First-principles data

Sr2SnS4(100) with a LiCl(100) overlayer / r²SCAN+rVV10 / work of separation 0.363 J/m² / shortest distance across 2.42 Å / interface dipole 0.298 eV
bilayer with WTeS on top of PdSe2 / r²SCAN+rVV10 with HSE06 band edges / electron barrier from the lower sheet into the upper -0.656 eV
ZnO(11-20)/InN(10-10) interface / r²SCAN+rVV10 with HSE06 band edges / valence offset (film less substrate) -0.951 eV / conduction offset (film less substrate) 0.886 eV; vs experimental value: the interface of InN with ZnO: valence band offset 0.82 eV (in size, (0001) face, photoemission), conduction band offset 1.85 eV (in size, (0001) face, photoemission)
Rh3InSn (R-3m) / DFT (r2SCAN) / volume 17.8 Å³/atom
bilayer with GeI2 on top of phosphorene / r²SCAN+rVV10 / binding energy 13.8 meV/Å² / spacing 3.63 Å / interface dipole -0.0991 eV
P63/mmc MnAs(10-10) on F-43m GaP(110) / r²SCAN+rVV10 (remark: this method failed a lab check: work of separation) / work of separation 1.56 J/m²
Re(0001) in contact with B-type pentoxide-type Nb2O5(110) / r²SCAN+rVV10 with HSE06 band edges / electron barrier 0.691 eV
Na0.5Ag0.5TaO3/PbTiO3 on KTaO3(001) / a dielectric-dependent hybrid + SOC / hole barrier from the first layer into the second -0.747 eV / calculated first layer's gap 3.53 eV / calculated second layer's gap 2.37 eV